Calculated properties

lanthanum indium germanide (La2InGe) [Amm2, orthorhombic], (110) face, 9.4 Å thick film by GGA-PBEsol -> surface formation energy 0.88 J/m2
cadmium tin selenide (Cd4SnSe5) [I4/mmm, tetragonal], (100) face, 4.0 Å thick film by HSE06 (remark: doubtful: it includes the strain energy of another functional's geometry) -> surface formation energy 0.23 J/m2
intermetallic CoNi4Al5(110) surface [C2/m, monoclinic], 7.6 Å thick film by HSEsol (remark: doubtful: it includes the strain energy of another functional's geometry) -> surface formation energy 2.21 J/m2
Al2Ga2AsSb3(010) surface [Cm, monoclinic], 10.7 Å thick film by GGA-PBEsol -> surface formation energy 0.61 J/m2
scandium manganese phosphide (ScMn4P2) [P42/mnm, tetragonal], (100) face, 13.5 Å thick film by SevenNet-l3i5 (machine-learned potential) -> surface formation energy 2.05 J/m2
intermetallic SrCaPtAl(11-20) surface [R3m, rhombohedral], 12.9 Å thick film by r2SCAN+SOC -> surface formation energy 0.77 J/m2
Hf5C4N [I4/m], (001) surface, 9.2 Å film by HSE06 (remark: doubtful: it includes the strain energy of another functional's geometry) -> surface formation energy 1.82 J/m2
intermetallic Ba2PtAl2(11-20) surface [R-3m, rhombohedral], 4.3 Å thick film by GGA-PBEsol -> surface formation energy 0.70 J/m2
sodium lithium hafnium oxide (Na2Li2HfO4) [C2/m, monoclinic], (001) face, 18.4 Å thick film by SevenNet-l3i5+D3(BJ) (machine-learned potential) -> surface formation energy 0.78 J/m2
intermetallic MgScPd4Ga2(10-10) surface [R-3m, rhombohedral], 5.1 Å thick film by HSE06 (remark: doubtful: it includes the strain energy of another functional's geometry) -> surface formation energy 1.28 J/m2
LaAsP(001) surface [P21/c, monoclinic], 10.1 Å thick film by HSEsol+SOC (remark: doubtful: it includes the strain energy of another functional's geometry) -> surface formation energy 1.11 J/m2
cesium copper cobalt sulfide (CsCuCoS2) [I-4m2, tetragonal], (100) face, 7.7 Å thick film by MACE-MPA-0 (machine-learned potential) -> surface formation energy 0.26 J/m2
intermetallic TaCo4Ga3(100) surface [I4/mmm, tetragonal], 10.2 Å thick film by PET-OMat-S (machine-learned potential) -> surface formation energy 1.55 J/m2
iron palladium antimonide (Fe2Pd8Sb) [C2/m, monoclinic], (100) face, 6.7 Å thick film by GGA-PBEsol -> surface formation energy 2.09 J/m2
Ca2MgRh3 [P63/mmc], (10-10) surface, 14.2 Å film by r2SCAN+rVV10 -> surface formation energy 1.47 J/m2
indium antimonide (InSb) [P42/mnm, tetragonal], (100) face, 11.9 Å thick film by r²SCAN -> surface formation energy 0.28 J/m2
intermetallic Ta7Mo(100) surface [I4/mmm, tetragonal], 11.5 Å thick film by r2SCAN+rVV10 -> surface formation energy 2.93 J/m2
gallium aluminum arsenide (Ga2AlAs3) [C2, monoclinic], (100) face, 18.0 Å thick film by HSE06 -> surface formation energy 0.76 J/m2
GaTaO4 [Pnc2], (010) surface, 11.6 Å film by r²SCAN -> surface formation energy 2.04 J/m2
CuSiAsS(11-20) surface [R3m, rhombohedral], 5.6 Å thick film by r²SCAN -> surface formation energy 0.67 J/m2
Cd3Mg2S2Se3(010) surface [Cm, monoclinic], 6.3 Å thick film by GGA-PBEsol -> surface formation energy 0.47 J/m2
intermetallic Ag5Al4(110) surface [I4/mmm, tetragonal], 12.3 Å thick film by HSE06 (remark: doubtful: it includes the strain energy of another functional's geometry) -> surface formation energy 0.90 J/m2
intermetallic Ti3Ru(110) surface [P4/mmm, tetragonal], 6.4 Å thick film by HSE06 (remark: doubtful: it includes the strain energy of another functional's geometry) -> surface formation energy 2.17 J/m2
ordered In0.5Ga0.5O(11-20) surface [R-3m, rhombohedral], 9.0 Å thick film by SevenNet-0 (machine-learned potential) -> surface formation energy 0.57 J/m2
Nb2CuC [P63/mmc], (11-20) surface, 6.2 Å film by r²SCAN -> surface formation energy 2.25 J/m2
titanium tantalum niobium carbide (TiTaNb2C3) [R3m, rhombohedral], (11-20) face, 6.2 Å thick film by PET-OMat-S (machine-learned potential) -> surface formation energy 3.01 J/m2
zirconium cobalt sulfide (Zr2CoS4) [Cm, monoclinic], (010) face, 8.9 Å thick film by GGA-PBEsol -> surface formation energy 1.04 J/m2
intermetallic PdCu2(001) surface [I4/mmm, tetragonal], 8.9 Å thick film by HSE06 (remark: doubtful: it includes the strain energy of another functional's geometry) -> surface formation energy 1.46 J/m2
LaCoGe2 [Cmcm], (001) surface, 10.5 Å film by LDA (remark: doubtful: it includes the strain energy of another functional's geometry) -> surface formation energy 1.50 J/m2
hafnium tantalum nitride (HfTa2N) [P4/nmm, tetragonal], (100) face, 4.9 Å thick film by r²SCAN -> surface formation energy 2.65 J/m2
SrRuSi3 [I4mm], (100) surface, 4.2 Å film by GGA-PBEsol -> surface formation energy 1.24 J/m2
intermetallic SrIr2In2(100) surface [P4/nmm, tetragonal], 6.7 Å thick film by HSEsol (remark: doubtful: it includes the strain energy of another functional's geometry) -> surface formation energy 1.21 J/m2